Computed values

a-In–Ga–Zn–O with cation ratio In:Ga:Zn = 3:2:1, O atom (bonded to 1 In and 2 Ga; to 1 In, 1 Ga and 1 Zn without the defect; 3.60 Å from the defect) at an O vacancy with one H 3.5 Å away (charge -1; as H on metal; the missing O was bonded to 1 Ga and 3 Zn; the metals nearest to the vacant site are Zn at 1.5 Å, Ga at 1.7 Å, Zn at 2.0 Å, In at 3.3 Å and Ga at 3.5 Å) by LAK on r2SCAN geometries (remark: such values missed their lab check; a learned potential made the glass; metals trap two of the electrons, and in HSE06 such forms are almost never as stable as charge +1) → ¹⁷O quadrupolar coupling constant C_Q 4.43 MHz